Calculated properties

Crystal, System, Method, Remark, Effective harmonic phonon energy of the q = +2 potential energy curve in the +2/+1 configuration coordinate diagram [meV], "Reorganization energy in charge state +1, from the optimized geometry of charge state +2 [eV]", "HR factor, q = +1, starting at the q = +2 geometry", Effective harmonic phonon energy of the q = +1 potential energy curve in the +2/+1 configuration coordinate diagram [meV], Emission bandwidth at 0 K for electron capture by a center of charge +2 [eV]
baddeleyite-type hafnium dioxide, "strontium dopant on a hafnium site (SrHf), μ_tot(q = +2) = 2 μB, μ_tot(q = +1) = 1 μB, q = +1 in a metastable atomic configuration", HSE06 hybrid DFT, such values missed their lab check, 30, 1.52, 41, 33, 0.62